First-principles data

## monoclinic La₄SbP₂Se [No. 10]
hybrid DFT (HSE06) results
Debye characteristic temperature from elastic data: 291.3 K

## orthorhombic WTa₃ [No. 71]
hybrid DFT (HSE06) results
DOS near E_F (about ±0.2 eV): 0.737 states/eV per atom
mean Fermi velocity ⟨v_F⟩: 5.831 10⁵ m/s